First-principles data

monoclinic HfO2 in P21/c, Si on Hf's site next to Ti on Hf's site, charge +1, spin 1/2, about C1 symmetry, nucleus: Ti with 6 O at 1.81 to 2.28 Å, part of the defect, 3.16 Å from the atom with the most spin by r2SCAN on HSE06 geometries (remark: transition-metal guests' couplings missed their lab check; a lower, rearranged state exists; in a test radical the isotropic part was over 25% off the all-electron value) -> isotropic ⁴⁷Ti hyperfine coupling a 0.22 MHz, axial ⁴⁷Ti hyperfine coupling b (A∥ = a + 2b) -0.09 MHz
rearranged form of fluorinated α-Al2O3(1-102), with terminal F and bridging F, after replacing 3.3 O per nm² by 2 F each, lateral cell area of 1.22 nm² by RPBE//r2SCAN+rVV10 (remark: a rebuilt layer, which a real surface needn't reach) -> shift of the vacuum level from the unmodified surface (against the potential deep in the slab) 0.47 eV
cubic Y2O3 in Ia-3, vacancy of Y, on the Y site with 6 O neighbours at a mean 2.28 Å, net spin 3 μB at charge +2 and 2 μB at charge +1 by HSE06 hybrid DFT (remark: the spin is unsure; the carrier changes its orbital on the way; the host also self-traps holes; from an extrapolated curve; such barriers missed their lab check, and real ones can be far lower) -> classical capture barrier from the configuration-coordinate curves (hole capture at charge +1) 0.05 eV
CH3CH2OH(ads) → CH2CH2OH(ads) + H(ads) on Mo(110) at a CH2CHCH2 precoverage of 2.7 nm⁻², simulation cell of 1.12 nm² in the surface plane by harmonic transition-state theory on RPBE//rev-vdW-DF2 (remark: the reactant is unbound in this method, so this means little) -> log10 of the forward rate constant in s⁻¹ (200 °C) 3.7, log10 of the forward rate constant in s⁻¹ (300 °C) 5.2, log10 of the forward rate constant in s⁻¹ (400 °C) 6.3
amorphous InGaZnO4 quenched at 270 K/ps, interstitial H (charge 0; as H on metal; nearest metals Zn at 1.7 Å, Zn at 1.9 Å, In at 2.7 Å, Ga at 2.9 Å and Ga at 3.1 Å) by HSE06 hybrid DFT (remark: not checked against measurements; a learned potential made the glass; the structure isn't a minimum in HSE06) -> energy relative to the mean of the two neighbouring charge states (positive if this form is never stable, counting only the hydride at -1) 2.54 eV
indium phosphide (InP), hydrogen–boron defect pair (H_i–B_In), charge -1, C3v symmetry, local vibrational mode: the highest of 7 found about its light atoms, mainly a stretch of B-H by r2SCAN meta-GGA (remark: the defect has a further local mode, which wasn't calculated) -> harmonic wavenumber 2404 cm-1, harmonic wavenumber (64-site cell, one k-point) 2402 cm-1, harmonic wavenumber (D in place of the defect's H) 1767 cm-1, harmonic wavenumber (¹⁰B in place of ¹¹B at the defect's B) 2413 cm-1
the reaction CH3CH(CH3)OH* → CH3C(CH3)OH* + H* on Ru(0001) precovered with 5.9 Cl per nm², 1.02 nm² cell by r2SCAN+rVV10//rev-vdW-DF2 (remark: the same calculation in rev-vdW-DF2 missed its lab check on clean surfaces' barriers; the barrier may be too high, as the path starts above the reactants' lowest state; the barrier may be too low, as DFT didn't follow the whole path) -> activation barrier from the adsorbed reactant 1.60 eV, energy of the transition state relative to the gas-phase reactant 0.41 eV
one F atom on free-standing graphene with a six-atom hole (one ring) whose 6 rim atoms each carry one F by r2SCAN+rVV10 (remark: r2SCAN+rVV10 missed the one such barrier measured; the atom probably desorbs more easily than it passes; changing places with one of the sheet's atoms may be far easier; changing places with one of the sheet's atoms is probably far easier) -> barrier to pass through the sheet from where it lands 2.82 eV
rhombohedral bismuth selenide in No. 166, carbon-on-selenium substitution, Wyckoff position 6c, coordinated by 3 Bi at an average distance of 2.85 Å by HSE06 hybrid DFT (remark: this charge state isn't settled) -> distance from the C atom to its nearest neighbour, Se (charge +6) 1.82 Å, displacement of the C atom from the lattice site (charge +6) 3.28 Å, distance from the C atom to its nearest neighbour, Se (charge +5) 1.85 Å, displacement of the C atom from the lattice site (charge +5) 2.60 Å, distance from the C atom to its nearest neighbour, Se (charge +4) 1.85 Å, displacement of the C atom from the lattice site (charge +4) 2.60 Å
gaseous LaC14H19O in the saturated vapor over solid La2(OtBu)2(C5H5)4, molecular solid in P21/c, primitive cell of 2 formula units, assumed to pack like the corresponding erbium compound by r2SCAN+rVV10//rev-vdW-DF2 (remark: the same calculation in rev-vdW-DF2 missed its lab check on differences between like compounds; melting and decomposition are ignored; a very soft mode may overstate the entropy and pressure) -> mole fraction (at the temperature where the vapor pressure is 1 Torr) 0.29
rutile germanium dioxide in No. 136, technetium-on-germanium substitution, charge +1, spin 1, about C2h symmetry, nucleus: Tc with 6 O at 1.91 to 1.94 Å, part of the defect and with the most spin by HSE06 hybrid DFT (remark: transition-metal guests' couplings missed their lab check; the ground state is unsure; the orbital term is left out, and may be large) -> principal ⁹⁹Tc hyperfine value (smallest in size) -173 MHz, principal ⁹⁹Tc hyperfine value (middle in size) -343 MHz, principal ⁹⁹Tc hyperfine value (largest in size) -361 MHz, core-polarization part of the isotropic ⁹⁹Tc hyperfine coupling -81.3 MHz
amorphous In-Ga-Zn-O (In:Ga:Zn = 2:3:1), O atom (neighbours Ga at 1.84 Å (which has 4 O), Ga at 1.89 Å (5 O), Zn at 1.94 Å (4 O)), quenched, defect-free, sample ID 3, 1 eV broadening applied, energy calibrant: measured ZnO peak by r2SCAN with half a core hole (remark: not checked against measurements; a learned potential made the glass) -> peak cross-section of the O K-edge absorption (1st of 3 peaks) 1.47 Mb, peak cross-section of the O K-edge absorption (2nd of 3 peaks) 0.76 Mb, peak cross-section of the O K-edge absorption (3rd of 3 peaks) 0.53 Mb
gallium nitride (GaN), iron–arsenic defect pair (Fe_Ga–As_N), charge +1, spin 2, about C3v symmetry, nucleus: Fe with 3 N at 1.91 Å and 1 As at 2.30 Å, part of the defect and with the most spin by HSE06 hybrid DFT (remark: may be spin-contaminated) -> net spin on the atom (in its Voronoi cell) 3.681 electrons, net s spin on the atom (in its PAW sphere) 0.024 electrons, net p spin on the atom (in its PAW sphere) 0.061 electrons, net d spin on the atom (in its PAW sphere) 3.534 electrons
reaction Al(CH3)* → Al* + CH3* on Al/Cu-terminated θ-CuAl2(101) by RPBE//rev-vdW-DF2 -> activation barrier from the adsorbed reactant 0.94 eV
rutile tin dioxide in No. 136, calcium-on-tin substitution, charge +1, spin 3/2, about Cs symmetry, nucleus: Sn with 6 O at 1.99 to 2.15 Å, 2.15 Å from the atom with the most spin by r2SCAN on HSE06 geometries (remark: the ground state is unsure; the isotropic part lacks core polarization) -> isotropic ¹¹⁹Sn hyperfine coupling a 50.2 MHz, axial ¹¹⁹Sn hyperfine coupling b (A∥ = a + 2b) 1.59 MHz
amorphous oxide of Ga and Zn in the atomic ratio 5:1, nearest metal to an H on metal at an O vacancy holding one H (charge +1) by r2SCAN ΔSCF (remark: not checked against measurements; a learned potential made the glass; without the cell's charged background, about 0.2 eV higher per unit of positive charge; some sites include a lasting rearrangement of the glass) -> core-level Ga 2p binding-energy shift (relative to its element's mean in the defect-free film, mean over 24 sites where that is Ga) 0.08 eV, core-level Ga 2p binding-energy shift (relative to its element's mean in the defect-free film, lowest of 24 sites where that is Ga) -0.62 eV, core-level Ga 2p binding-energy shift (relative to its element's mean in the defect-free film, highest of 24 sites where that is Ga) 0.66 eV